{"compound": "dissociation of adsorbed Zr(C2H5)Cl3 into adsorbed ZrCl3 and C2H5 on the Al-terminated (110) surface of D0₂₃ ZrAl3", "method": "r2SCAN+rVV10//rev-vdW-DF2", "remark": "the same calculation in rev-vdW-DF2 missed its lab check", "reaction barrier measured from the adsorbed reactant [eV]": 0.67}
{"compound": "clean Ge(001)-2×1, strained by −3.0% in its plane", "system": "neutral In atom on Ge's site, 1.20 nm² cell", "method": "r2SCAN+rVV10", "remark": "includes a rearrangement of the surface", "average In bond length to host neighbours, layer 3 (under a dimer row) [Å]": 2.77}
{"compound": "a-InGaZnO4 cooled at a rate of 3 × 10¹² K/s", "system": "In atom (neighbours O at 2.05, 2.07, 2.18, 2.29 and 2.31 Å; nearest metal Ga at 3.11 Å; 2.08 Å from the defect) at an O vacancy holding one H (charge 0; as H on metal; the missing O was bonded to 1 In, 1 Ga and 2 Zn; nearest metals Ga at 2.0 Å, In at 2.1 Å, Zn at 2.1 Å, Ga at 2.9 Å and Zn at 3.3 Å)", "method": "r²SCAN", "remark": "a learned potential made the glass; this form is never the stable one in HSE06", "site-projected s spin magnetisation (PAW sphere) [electrons]": 0.023, "p contribution to the atom's net spin in its projector augmented-wave (PAW) sphere [electrons]": 0.029, "local d spin magnetization in the PAW sphere [electrons]": 0.017}
{"compound": "cubic cadmium telluride", "system": "vacancy-hydrogen pair (V_{Cd}–H_{i}), charge +1, Cs symmetry, further mode above the host's phonon bands: the only one, largest on a Te with 1 Te, 2 Cd and 1 H as neighbours", "method": "r²SCAN", "ω_harm [1/cm]": 164}
{"compound": "ruthenium (Ru)", "space_group": "P63/mmc", "system": "interstitial O paired with Mo substituting for Ru, supercell of 96 sites, d_pair = 1.92 Å, no host neighbors in common, CN(O–Ru) = 3", "method": "PBEsol on rescaled r2SCAN geometries", "remark": "not checked against measurements", "pair binding energy (positive when binding is favorable) [eV]": 0.483}
{"compound": "amorphous 1:1:4 indium-gallium-zinc oxide", "system": "Zn atom (bonded to 4 O; 3.29 Å from the defect) at interstitial H (charge -1; as a hydroxyl; nearest metals Zn at 2.5 Å, Zn at 2.5 Å, Zn at 2.5 Å, Zn at 2.8 Å and Ga at 3.2 Å)", "method": "LAK on r2SCAN geometries", "remark": "such values missed their lab check; a learned potential made the glass; it may ionize in a larger cell; metals trap two of the electrons, and in HSE06 such forms are almost never as stable as charge +1", "⁶⁷Zn quadrupole coupling constant (C_Q) [MHz]": 18.9}
{"compound": "perovskite SrZrO3 with 2 Er for Zr and 1 O vacancy in 8 formula units", "system": "lowest arrangement found, stress-free, space group Pm, pseudocubic axes a ≤ b ≤ c, single domain at 0 K and fixed strain", "method": "r2SCAN+rVV10 with PBEsol's Born charges and ε∞", "remark": "not checked against measurements; the cell is polar, so this may be a frozen ferroelectric's response", "large-signal permittivity along a over ±1 MV/cm": 35.4, "induced polarization P_ind (1 MV/cm, E ∥ a) [μC cm⁻²]": 3.04, "energy storage density at 1 MV/cm along the a axis [J/cm³]": 1.51}
{"compound": "Ge(100)-(2×1) fully covered by OH–Ge–Ge–H dimers, all oriented the same way within the row", "system": "etch step (*Ge)2(*GeH)Ge(OH) + HF(g) + HF(g) → (*Ge)2GeF(OH) + *GeH2 + HF(g) (HF breaking the Ge-Ge dimer bond, with a second HF as the proton's relay), Ge centre, initial d(Ge–O) = 1.80 Å, d(Ge–Ge) = 2.44, 2.45, 2.51 Å, breaking the bond initially 2.51 Å long, 1.28 nm² cell", "method": "r2SCAN+rVV10", "product Ge-F bond length (new bond) [Å]": 1.77, "product Ge-H bond length (new bond) [Å]": 1.53}
{"compound": "Cr adatom on Cu(111)", "method": "GGA-PBEsol", "remark": "the same calculation in r2SCAN+rVV10 missed its lab check on barriers", "adatom migration barrier for hopping in the most favorable direction [eV]": 0.027}
{"compound": "sapphire (alumina)", "system": "fluorine-fluorine pair (F_{O}–F_{O}), charge -1, spin 1/2, about C1 symmetry, nucleus: O with 4 Al at 1.80 to 2.06 Å, 2.97 Å from the atom with the most spin", "method": "r2SCAN on HSE06 geometries", "remark": "this charge is never the stable one; in a test radical the isotropic part was over 25% off the all-electron value", "isotropic ¹⁷O hyperfine constant A_iso [MHz]": -88.4, "anisotropic ¹⁷O hyperfine coupling constant b (A∥ = a + 2b) [MHz]": -8.26}
{"compound": "clean Rh(111)", "system": "ordered monolayer of the alcohol C4H10O (R-OH → RO* + ½ H2, R = butyl), packing density 5.36 molecules/nm², 1 per supercell", "method": "r2SCAN+rVV10 on rev-vdW-DF2 geometries", "remark": "this kind of calculation missed its lab check; such changes were mostly too negative", "work-function modification Δϕ due to the coating [eV]": -1.55}
{"compound": "polar orthorhombic (Pca21) Hf0.25Zr0.75O2 with Sr on 6.25% of the cation sites and compensating vacancies on 3.12% of the O sites", "system": "stress-free, one quasi-random Zr23Hf7Sr2O62 cell", "method": "r2SCAN+rVV10", "mean Born dynamical charge of Sr [e]": 2.64, "mean Born dynamical charge of Zr [e]": 5.29, "mean Born dynamical charge of Hf [e]": 5.22, "mean Born dynamical charge of O [e]": -2.64}
{"compound": "hydroxylated (-111) face of monoclinic-phase ZrO2 bearing 4.5 bridging OH groups per square nanometer", "system": "C atom (bonded to 3 H and Al; C-Al 1.99 Å) of intact adsorbed AlMe2(OiPr), adsorbed at a surface density of 0.75 × 10¹⁴ per cm²", "method": "HSE06 ΔSCF on r2SCAN+rVV10 geometries", "remark": "its lab check passed, but had no case like this; a bond of the surface opens", "E_B(C 1s) (adsorbate-free surface E_vac = 0, calibrated to one experimental line) [eV]": 288.10}
{"compound": "a single Ru adatom on monolayer 1T-PtSe2", "method": "GGA-PBEsol", "remark": "the same calculation in r2SCAN+rVV10 missed its lab check on barriers", "adatom migration barrier for hopping in the most favorable direction [eV]": 0.925}
{"compound": "the aqueous cleavage of the Si-O bond of Si(NH2)3-OSiH3 (a cluster model of silicon oxynitride) by HF with HCl", "system": "3 further explicit waters, etchant at 1 mol/L, its parts already together, an alternative to the lowest path found, associative path", "method": "ωB97M-V/SMD//B3LYP-D4", "remark": "this method missed its lab check", "activation free energy at 25 °C (largest rise from the reactants or any earlier minimum) [kJ mol⁻¹]": 102.1}
{"compound": "α-tin monoxide", "space_group": "P4/nmm", "system": "indium-nitrogen pair (In_{Sn}–N_{O}), charge -1, Cs symmetry, local vibrational mode: the 2nd highest of 2, mainly a stretch of Sn-N", "method": "r²SCAN", "remark": "may lie within the host's longitudinal optical band", "KE(defect N)/KE(mode)": 0.67, "angle between the c axis and the displacement of the defect N atom [°]": 67}
{"compound": "gas-phase dissociative ionization e⁻ + LaCl2(OtBu) → LaCl(OtBu)⁺ + Cl + 2 e⁻", "method": "B2GP-PLYP-D3(BJ)//ωB97X-D3(BJ)", "remark": "not checked against measurements", "thermochemical threshold at 0 K [eV]": 10.45}
{"compound": "NH2OH + SiH3(GeH3) → SiH2(GeH3)(ONH2) + H2 (in water)", "system": "1 M undissociated species in pure water, implicit solvent only", "method": "ωB97M-V/C-PCM//B3LYP-D4", "remark": "checked against only a few measurements", "ΔG at 25 °C [kJ mol⁻¹]": -45.5}
{"compound": "the reaction CH2C(C)NCCHN* → CHC(C)NCCHN* + H* on Co/Si-terminated CoSi2(110)", "method": "harmonic transition-state theory on rev-vdW-DF2", "remark": "this method missed its lab check on barriers", "log10 of the rate constant of the forward reaction in s⁻¹ at 200 °C": 8.1, "log10 of the rate constant of the forward reaction in s⁻¹ at 300 °C": 9.0, "log10 of the rate constant of the forward reaction in s⁻¹ at 400 °C": 9.6, "300 °C reverse rate constant per site at unit coverages, log10(k/s⁻¹)": 10.0}
{"compound": "Si–N bond scission by aqueous HF/H3PO4 in the SiN_x model cluster Si(OH)3-NHSi(OH)3", "system": "1 M pre-complexed etchant, +3 explicit H2O, associative route", "method": "ωB97M-V/C-PCM//B3LYP-D4", "remark": "this method missed its lab check; rough, as its top isn't a saddle; ωB97M-V's Si-N barriers are far below those from measured etch rates", "activation free energy at 25 °C (largest rise from the reactants or any earlier minimum) [kJ mol⁻¹]": 38.6, "log₁₀(k_TST/s⁻¹) per bond (25 °C, [preassociated etchant] = 1 M)": 6.0}
{"compound": "clean Al(111)", "system": "band of the C-C stretch of CH3 bonded to C (mixed with the wag of CH2 bonded to C and Ru; rock of CH2 bonded to C and Ru; the higher in wavenumber of 2 such; one mode per cell) at the reacting site after the step Ru(dmbd)(CO)3 → Ru(dmbd)(CO)2* + CO* (dmbd = 2,3-dimethylbutadiene), 1.1 nm² surface cell", "method": "rev-vdW-DF2", "remark": "the product may have lower forms", "average length of the bonds undergoing the stretching vibration [Å]": 1.502}
{"compound": "3C-SiC", "space_group": "F-43m", "system": "interstitial Mn, charge +1, no free-carrier scattering", "method": "r2SCAN + T-matrix and Boltzmann transport", "remark": "this method missed its lab check on dopants that give free carriers; the defect's scattering is probably a little low; may not be converged in the phonon mesh", "phonon thermal conductivity at room temperature and a defect density of 1 × 10¹⁷ cm⁻³ [W/m·K]": 504, "k_L (300 K, defect conc. 1e18 cm⁻³) [W/m·K]": 497, "phononic thermal conductivity at room temperature with 1 × 10¹⁹ defects per cubic centimetre [W/m·K]": 439, "300 K lattice thermal conductivity at a defect density of 1E20 cm-3 [W/m·K]": 259, "κ_L at room temperature with 1 × 10²¹ defects/cm³ [W/m·K]": 104}
{"compound": "bare Nb(110)", "system": "ordered monolayer of the amine C12H27N (R-NH2 → RNH2*, R = dodecyl), 3.72 molecules per nm², 2 per cell", "method": "BEEF-vdW on rev-vdW-DF2 geometries", "remark": "not checked against measurements", "grafting energy per molecule from the vapour onto the ungrafted surface (favourable when negative) [eV]": -1.43, "work function of the unfunctionalized surface [eV]": 4.67}
{"compound": "bixbyite indium oxide", "system": "iridium at the indium position (Ir_{In}), charge +2, spin 1, on the In site with 6 O at a mean 2.18 Å, about Ci symmetry, nucleus: In with 6 O at 2.10 to 2.41 Å, 3.39 Å from the atom with the most spin, mean of 2 alike", "method": "DD-PBE0 on HSE06 geometries", "indium-115 quadrupole coupling constant eQV_zz/h [MHz]": 226, "local spin population from Voronoi analysis [electrons]": 0.010}
{"compound": "Ti2CN", "space_group": "I41/amd", "system": "nickel interstitial (Ni_{i}), chemically ordered alloy", "method": "r²SCAN", "remark": "not checked against measurements", "Ni defect formation energy (reference: elemental bulk Ni) [eV]": 5.24}
{"compound": "c-silicon", "system": "gold-chromium pair (Au_{Si}–Cr_{i}), charge 0, spin 3/2, about C3v symmetry, nucleus: Si with 4 Si at 2.32 to 2.36 Å, 6.0 Å from the atom with the most spin, mean of 3 alike", "method": "HSE", "remark": "may be spin-contaminated; sensitive to the k-mesh; the isotropic part lacks core polarization", "²⁹Si A-tensor principal component of least magnitude [MHz]": 2.89, "²⁹Si hyperfine parameter A_2 (principal values ordered by magnitude) [MHz]": 3.15, "largest-magnitude principal value of the ²⁹Si hyperfine tensor [MHz]": 5.22}
{"compound": "polar orthorhombic (Pca21) HfO2 with Sr on 6.25% of the cation sites and Mo on 6.25% of the cation sites", "system": "stress-free, one quasi-random Hf28Sr2Mo2O64 cell, uniform polarization reversal with the polar and spacer layers swapping roles", "method": "r²SCAN", "remark": "not checked against measurements", "ΔE_sw (switching barrier) [meV per formula unit]": 27.9, "energy difference between the reversed and initial states at fixed dopant positions [meV per formula unit]": -6.3, "c-axis spontaneous polarization, half the polarization change on switching [μC cm⁻²]": 49.4}
{"compound": "non-crystalline Ga2O3", "system": "random O atom, no defects", "method": "LAK with a full core hole on r2SCAN geometries", "remark": "such values missed their lab check; a learned potential made the glass", "mean O K-edge absorption onset over 64 sites (cross-section threshold 0.25 Mb, 1 eV broadening, calibrated to the measured ZnO peak) [eV]": 532.77, "lowest site-resolved O K-edge NEXAFS onset (64 sites, threshold of 0.25 Mb, spectra broadened by 1 eV and calibrated to the experimental peak of ZnO) [eV]": 531.61, "O K-edge onset (σ = 0.25 Mb, 1 eV broadening, calibrated to expt. ZnO peak, max. of 64 sites) [eV]": 533.77, "spread (1 s.d.) of the X-ray absorption onset at the oxygen K edge among 64 sites [eV]": 0.42, "photon energy at which the O K-edge absorption cross-section rises to 0.25 Mb (mean of the 3 sites where the absorber is bonded to 2 Ga, 1 eV broadening, calibrated on the experimental ZnO peak) [eV]": 531.81, "photon energy at which the O K-edge absorption cross-section rises to 0.25 Mb (mean of the 56 sites where the absorber is bonded to 3 Ga, 1 eV broadening, calibrated on the experimental ZnO peak) [eV]": 532.81}
{"compound": "aqueous [Ba(C2H4NO2)(OH)(H2O)6] complex", "system": "distorted dodecahedral, singlet, ligand bound by 1 carboxyl O; ligand, in any protonation state: glycinate", "method": "ωB97M-V/SMD//B3LYP-D4 with no outer waters", "orbital energy of the HOMO [eV]": -9.721, "ε_LUMO (orbital may be diffuse) [eV]": 0.374, "solvation energy ΔE_solv in implicit solvent [kJ mol⁻¹]": -210.6, "molecular dipole moment [D]": 17.16}
{"compound": "InSb:Sn (F-43m, N_Sn = 4.5×10²⁰ cm⁻³, 3.12% of Sb sites)", "system": "ordered doping with neutral centers, lattice parameters constrained to undoped r2SCAN+rVV10 values, excluding spin-orbit coupling", "method": "LAK on r2SCAN geometries", "remark": "the same calculation in HSE06 missed its lab check", "computed ΔE_g on doping (host-like band edges) [eV]": -0.033}
{"compound": "OH adsorbed on Al/Rh-terminated RhAl(110) precovered with 5.9 Al(CH3) per nm²", "system": "1.01 nm² cell", "method": "rev-vdW-DF2", "remark": "the surface itself rearranges", "nearest-neighbour O_ads–Al_surf distance [Å]": 1.78, "O–H bond length in the adsorbate [Å]": 0.97}
{"compound": "aqueous-phase water attack that cleaves the Si-O bond of a low-k carbon-doped oxide model (the Si(CH3)(OH)2-OSiH3 cluster)", "system": "1 further explicit water, in pure water, an alternative to the lowest path found, associative path", "method": "PBE0-D3(BJ)/SMD//B3LYP-D4", "remark": "this method missed its lab check", "activation free energy at 25 °C (largest rise from the reactants or any earlier minimum) [kJ mol⁻¹]": 125.0}